{"formula": "NiAl2", "sg": "C2/m", "case": "(100) in-plane biaxial strain of -1.5%", "xc": "PBEsol", "DOS near EF (about ±0.2 eV) [states/eV per atom]": 0.443, "strain energy [meV/atom]": 4.493, "direction-averaged in-plane stress σip (positive for tension) [GPa]": -3.375}
{"formula": "NbVO4", "sg": "Pmn2_1", "xc": "r²SCAN", "remark": "without LO-TO splitting", "highest Γ-point phonon frequency [1/cm]": 762}